formula & symmetry & method & calculated electronic band gap [eV] & experimental value \\
\hline
AgCu2Se2 & Pmma & r2SCAN+rVV10 & 0.00 & - \\
Cr$_{2}$Be & No. 140 & r2SCAN & 0.00 & - \\
hollandite RbCr$_{4}$O$_{8}$ & - & r2SCAN+U & 0.00 & - \\
Nb$_{5}$N$_{2}$ & No. 15 & r2SCAN & 0.00 & - \\
Cr$_{2}$ZrO$_{4}$ & No. 88 & HSE06 & 2.35 & - \\
LaO$_{2}$ & No. 12 & HSE06 & 0.99 & - \\
PbZnO$_{2}$(OH)$_{2}$ & No. 14 & r2SCAN+rVV10 & 0.73 & - \\
TiSeF$_{8}$ & No. 71 & r2SCAN+rVV10 & 2.60 & - \\
InHf$_{3}$N$_{5}$ & No. 194 & r2SCAN & 1.03 & - \\
Cd$_{2}$BeO$_{3}$ & No. 36 & HSE06 & 2.20 & - \\
Zn$_{2}$InCrS$_{5}$ & No. 7 & r2SCAN+rVV10 & 1.49 & - \\
Ca$_{2}$CoPd$_{2}$Si & No. 12 & PBEsol & 0.00 & - \\
Li$_{2}$MgCdHfO$_{5}$ & No. 8 & r2SCAN & 3.97 & - \\
Sn(OH)Br & No. 143 & r2SCAN+rVV10 & 2.57 & - \\
Ta$_{5}$VBi$_{2}$ & No. 140 & r2SCAN+rVV10 & 0.00 & - \\
Cu2VO3 & P-62c & r2SCAN+U & 0.53 & - \\
Ba$_{2}$MoO$_{4}$ & No. 139 & r2SCAN+rVV10 & 0.00 & - \\
InRuO$_{4}$ & No. 14 & HSE06 & 1.77 & - \\
Mn$_{4}$Rh$_{2}$AlGe & No. 107 & r2SCAN & 0.00 & - \\
orthorhombic perovskite strontium zirconium oxide & No. 62 & DD-r2SCANH with spin-orbit coupling & 6.34 & - \\
Te$_{2}$Se$_{2}$O$_{3}$ & No. 2 & r2SCAN+rVV10 & 1.50 & - \\
Nb$_{16}$Ni$_{8}$C$_{3}$ & No. 166 & r2SCAN & 0.00 & - \\
Cu$_{2}$P$_{2}$O$_{7}$ (cupric pyrophosphate) & No. 63 & HSE06 & 4.15 & - \\
BaScInTe$_{4}$ & No. 82 & r2SCAN+rVV10 & 1.51 & - \\
Si2BAs & P-4 & HSE06 with spin-orbit coupling & 0.12 & - \\
ZrZnBi$_{2}$ & No. 140 & r2SCAN+rVV10 & 0.00 & - \\
ZnSc$_{2}$S$_{4}$ & No. 123 & HSE06 & 0.15 & ZnSc2S4 (spinel, Fd-3m): optical gap = 2.1 eV (optical absorption) \\
beta-yttrium tetrahydroborate & - & r2SCANh & 5.83 & - \\
AlClF$_{4}$ & No. 14 & HSE06 & 5.00 & - \\
Al2(P2O6)(O2) & P-1 & HSE06 & 5.56 & Al2(P2O6)(O2) (phase not stated): optical gap = 8.1 eV \\
Li2RhGeO6 & Pnn2 & HSE06 & 1.47 & - \\
Sc2GaN3 & P63mc & r2SCAN & 2.42 & - \\